## dissociation of adsorbed HfH(NH₂)Cl₂ into adsorbed Hf(NH₂)Cl₂ and H on the Hf/N-terminated HfN(100) surface
RPBE//rev-vdW-DF2 results
barrier height from the adsorbed reactant to the transition state: 1.52 eV